Q: What does optB88-vdW give for ZrTaGa4Al6 in I-42m?
A: The mean atomic volume is 18.0 Å^3/atom.

Q: What does r²SCAN0 give for Cd2Mg3ZnO6 in P1, no. 1?
A: The mean atomic volume is 12.9 Å^3/atom.

Task: estimate the r²SCAN result for CdBi2SiN4 in I-42m, no. 121 (at 10 GPa).
Answer: mean atomic volume 15.0 Å^3/atom

Q: What does MACE-MPA-0 (machine-learned potential) give for K3BAs2 in C2/c, no. 15?
A: The mean atomic volume is 31.0 Å^3/atom.